DFT results

According to rev-vdW-DF2, an ordered monolayer of the phosphonic acid C18H39O3P (R-PO(OH)2 → RPO3* + H2, R = octadecyl) on clean Rh(111) (4.6 molecules per nm², 2 per cell) (remark: this kind of calculation missed its lab check) has a monolayer thickness (from the uncoated surface's top atom to the molecules', not counting H) of 20.7 Å. At the r2SCAN with HSE06 band edges level, an iron interstitial defect in orthorhombic silicon carbodiimide nitride [#41] (with chemical potentials relative to the elements of -0.31 eV for Fe) (remark: a lower state may be missing; the host itself is unstable; the chemical potentials are unsure; an unsure finite-size correction; not checked against measurements) shows a formation energy with Fermi level at valence band top (charge +3) of -1.38 eV, a formation energy with Fermi level at valence band top (charge -3) of 16.69 eV and a formation energy with Fermi level at valence band top (charge -4) of 23.37 eV. According to transition-state theory on PBEsol with r2SCAN+rVV10's prefactor, a single H adatom on Al(100) (remark: the same calculation in r2SCAN+rVV10 missed its lab check on barriers) has a rate per path of hopping in the easiest direction (25 °C) of 1.2e+10 s⁻¹, a rate per path of hopping in the easiest direction (100 °C) of 5.8e+10 s⁻¹, a rate per path of hopping in the easiest direction (250 °C) of 3.8e+11 s⁻¹ and a rate per path of hopping in the easiest direction (400 °C) of 1.1e+12 s⁻¹. According to LAK on r2SCAN geometries, an O atom (neighbours Ga at 1.86 Å (which has 4 O), Ga at 1.93 Å (5 O), In at 2.06 Å (5 O); 3.76 Å from the defect) at an O vacancy (charge 0; the missing O was bonded to 3 Ga; nearest metals Ga at 1.5 Å, Ga at 1.6 Å, Ga at 2.3 Å, In at 3.5 Å and Ga at 3.7 Å) in amorphous In-Ga oxide (In:Ga = 1:5) (remark: such values missed their lab check; a learned potential made the glass) has a quadrupole coupling C_Q of ¹⁷O of 4.63 MHz and a field-gradient asymmetry η of 0.22. At the r2SCAN on r2SCAN+rVV10 geometries level, a surface O atom (bonded to H and Ta, and to Al of the adsorbate; 0.8 Å below the adsorbate-free surface's top heavy atom; one of 2 alike) beside the adsorbed product of the step O-H* + AlMe2Cl → O-AlMeCl* + CH4 on a-Ta2O5 with OH coverage of 4.7 nm⁻² (coverage 0.79 per nm²) (remark: one small patch, and a learned potential made the glass; the surface is metastable, as it has a lower form; the product may have lower forms) shows a Bader charge of O (ground state) of -1.38 e, a Bader charge of O (with the core hole, counting its charge) of -0.83 e and a range of the initial-state O 1s shifts over the like atoms (highest less lowest) of 0.16 eV. According to DFT (r2SCAN), an O vacancy holding one H (charge 0; as H on metal; the missing O was bonded to 3 In and 1 Ga; nearest metals Ga at 2.1 Å, In at 2.5 Å, In at 2.7 Å, In at 3.2 Å and In at 3.2 Å) in non-crystalline In-Ga oxide of metal composition In:Ga = 1:1 (remark: not checked against measurements; a learned potential made the glass; this form is never the stable one in HSE06) has a standard deviation of the whole ESR pattern from In, Ga and H hyperfine splittings of 717.5 mT, a standard deviation of the whole ESR pattern from In, Ga and H hyperfine splittings (without the nucleus that adds most) of 12.8 mT and a participation ratio of the spin (as a share of a cell of about 180 atoms) of 0.022. At the hybrid DFT (HSE06) level, a substitutional rhenium impurity at the copper site in cubic dicopper oxide [#224] shows a highest stable charge of 1 e and a lowest stable charge of -1 e. At the HSE06 at r2SCAN's lattice level, Si on Y's site next to Si on Y's site in cubic Y2O3 [Ia-3] (charge +2, C1 symmetry) shows a mean distance from Si to 4 O neighbours (for the other of the defect's two Si) of 1.680 Å and a mean distance from Si to 4 O neighbours (for one of the defect's two Si) of 1.680 Å. According to DFT (r2SCAN), cubic magnesium aluminum oxide [#227] (spinel structure, in shear on (111) along [-1-12], other stresses relaxed) has a true shear stress (at 21% shear strain) of 18.1 GPa. At the r2SCAN on HSE06 geometries level, a substitutional indium impurity at the hafnium site next to a substitutional nitrogen impurity at the oxygen site in monoclinic hafnium dioxide (charge -1, spin 1/2, on the O site with 3 Hf at a mean 2.08 Å, about C1 symmetry, nucleus: N with 2 Hf at 2.10 to 2.16 Å and 1 In at 2.11 Å, part of the defect and with the most spin) (remark: this charge is never the stable one) shows a quadrupole coupling eQVzz/h of ¹⁴N of 6.01 MHz and a net spin on the atom (in its Voronoi cell) of 0.865 electrons. According to DFT (PBEsol), NiSi2(111)/α-quartz SiO2(0001) coincidence interface with Si and O terminations respectively, Ti on a Si site (one solute atom per 0.88 nm², matched at 7:4 surface cells, rotated by 19.1°, SiO2 strained by 2.4% and 2.4%) (remark: the same calculation in r2SCAN missed its lab check; an idealized interface, with no sites tried inside the SiO2; the partner has distorted; the conductor would break within itself first; the bare oxygen-rich face may have a lower form) has a Rice-Wang change in the work of separation per solute atom (negative if embrittling) (solute on the NiSi2 fracture surface) of -0.43 eV. At the HISS level, a missing O atom near the interface of La-doped HfO2/SiO2 on an Si(001) substrate (1.8 Å into the amorphous HfO2 from interface 2, the first interface of SiO2 with HfO2, total charge 0, reaction: among the atoms of the O vacancy + H2, a step that breaks La-H, Hf-H and Hf-H and forms La-H, Hf-H and Hf-H) (remark: one path at one site in one model; not checked against measurements) shows an energy of the initial state relative to the neutral site alone and H2 in the gas of -1.74 eV and an energy of the final state relative to the neutral site alone and H2 in the gas of -1.74 eV.